Formula & Space group & Method & Remark & Result \\
\hline
Y2Rh4SnGe3 & P-4m2 & DFT (r2SCAN) & - & Sn 5p orbital occupancy per atom 2.6; tin 5p band centre (filled states only, Fermi level at zero) -3.78 eV; Ge 4s orbital occupancy per atom 1.3; germanium 4s band centre (filled states only, Fermi level at zero) -9.36 eV; Ge 4p orbital occupancy per atom 2.8; germanium 4p band centre (filled states only, Fermi level at zero) -3.67 eV \\
FeRh4Ir4 & I4/mmm & DFT (r2SCAN) & - & magnetic moment at the Fe site 3.11 μB; magnetic moment at the Rh site -0.05 μB; magnetic moment at the Ir site -0.18 μB \\
Ti4AlSb & C2/m, monoclinic & DFT (r2SCAN) & - & J_s 0.076 T; spin polarization ratio at the Fermi level 23 % \\
C6H16Cl2N2O3 & P2_1, monoclinic & r2SCAN+rVV10 & - & B_0 20 GPa \\
KBaOF & R3m, rhombohedral & DFT (r2SCAN) & - & average volume per atom 20.9 Å^3/atom \\
K3Ho3ZrSe8 & R-3m & hybrid DFT (HSE06) & 4f levels left out & calculated electronic band gap 2.16 eV \\
BaPdAs & P63/mmc & r2SCAN+rVV10 & - & real part of the relative permittivity at 633 nm 3.8; imaginary dielectric function ε_2(633 nm) 8.8 \\
BaRhIrAs2 & I-4m2, tetragonal & DFT (r2SCAN) & - & principal EFG component V_zz at the As site -5.25 ×10²¹ V/m²; EFG asymmetry (As) 0.18; As quadrupolar coupling constant C_Q (absolute value) 39.5 MHz; highest pure quadrupole resonance frequency of arsenic 19.8 MHz \\
beta-Be3N2 & - & DFT (r2SCAN) & - & ⟨q_Bader⟩(Be) 1.73 e; ⟨q_Bader⟩(N) -2.59 e \\
TlAuVCl6 & P1, triclinic & r2SCAN+U+rVV10 & - & Tl 6s orbital occupancy per atom 1.9; occupied Tl 6s band center relative to the valence band maximum -3.45 eV; Tl 6p orbital occupancy per atom 0.8; Au 5d orbital occupancy per atom 9.6; occupied Au 5d band center relative to the valence band maximum -2.13 eV; V 3d orbital occupancy per atom 3.4 \\
K2Sn2S3 & I2_13, cubic & r2SCAN with spin–orbit coupling & - & VB spin splitting 4 meV; linear spin-splitting coefficient for holes 0.19 eV Å; spin splitting of the conduction band 59 meV; conduction-band spin-splitting coefficient α 0.71 eV Å \\
C15H24Cl2FeN24O8 & R3, rhombohedral & r2SCAN+rVV10 & - & calculated smallest direct band-gap energy E_g,dir 2.71 eV \\